the reaction Al(acac)(CH3)2* → Al(acac)(CH3)* + CH3* on Mo(111), acac: acetylacetonate by RPBE//rev-vdW-DF2 -> barrier height from the adsorbed reactant to the transition state 0.29 eV, apparent activation energy relative to the gas-phase reactant -0.64 eV
α-quartz silica [P3$_2$21], S$_{O}$ center, charge-state-specific ground-state geometry by DFT (r2SCAN) (remark: the supercell may bias an open shell's anisotropy; not checked against measurements) -> minimum principal component of the elastic dipole tensor, charge state +1, Fermi level at the valence band maximum (positive for expansion) 0.2 eV, second-largest principal value of the elastic dipole tensor P$_{ij}$ at q = +1 with the Fermi level at the valence band edge (positive sign for expansion) 1.7 eV, maximum principal elastic dipole, charge +1, E$_F$ − E$_{VBM}$ = 0 (positive for expansion) 6.9 eV
single In atom on a suspended 1T-PtSe$_2$ monolayer containing a single Pt vacancy by r2SCAN+rVV10 (remark: this method missed its lab check; a much deeper state that heals the lattice may be missing; a lower state that displaces an atom of the sheet isn't counted) -> depth of the deepest binding site below the free-atom energy (positive if bound) 2.87 eV, energy change on moving one In atom from the bulk to its most stable site -0.22 eV, ΔE$_{min}$ (ref. adatom on pristine sheet) -1.14 eV
gaseous WO2H, name: hydridodioxotungsten by ωB97M-V//ωB97X-D3(BJ) -> energy change of the cation on relaxation from the neutral geometry -0.50 eV
gaseous CH3CHCCCH2 by PBE0-D3(BJ) -> magnitude of the electric dipole moment, μ 0.80 D, HOMO level -6.71 eV, calculated HOMO-LUMO gap 5.35 eV, zero-point energy 233.5 kJ mol⁻¹, standard molar entropy at 298 K 314 J/(mol K)
aqueous conversion of [CeF2(OH)(H2O)2] (distorted trigonal bipyramidal, doublet) to [CeF2(OH)(H2O)3] (octahedral, doublet), balanced with H2O(l) by r2SCAN-D4/SMD//B3LYP-D4 with no outer waters (remark: not checked against measurements; Ce's f orbital was held fixed, which can move it by several kJ/mol) -> standard Gibbs free energy change at 25 °C 3.4 kJ mol⁻¹
gas-phase protolysis WH2Cp2 + HCOOH → WH(HCOO)Cp2 + H2 by ωB97M-V//ωB97X-D3(BJ) (remark: this method missed its lab check on transition metals' reaction enthalpies) -> ΔH of reaction at 298 K -23.8 kJ mol⁻¹, Gibbs free energy of reaction at 100 °C and 1 bar -4.7 kJ mol⁻¹, Gibbs free energy of reaction at 200 °C and 1 bar 0.4 kJ mol⁻¹, Gibbs free energy of reaction at 300 °C and 1 bar 5.2 kJ mol⁻¹, Gibbs free energy of reaction at 400 °C and 1 bar 9.8 kJ mol⁻¹
dissociative electron capture by gaseous AlCl2(AsH3) to give AlCl(AsH3)⁻ and atomic chlorine by PBE0-D3(BJ)//ωB97X-D3(BJ) (remark: not checked against measurements) -> thermochemical onset at 0 K 3.04 eV